cubic LiZrPtGa(110) surface in F-43m, 4.4 Å film / DFT-r2SCAN / average nearest-neighbour interatomic distance: 2.593 Å / film thickness (nucleus to nucleus): 4.749 Å / smallest interatomic separation: 2.514 Å
MnAu2Zn, film, in (110) orientation,, about 9 Å thick, with Ag for the outermost Au / DFT-PBEsol / average nearest-neighbour interatomic distance: 2.695 Å / out-of-plane distance between the outermost atoms: 6.870 Å / nearest-neighbour separation between a substitutional atom and the host film: 2.709 Å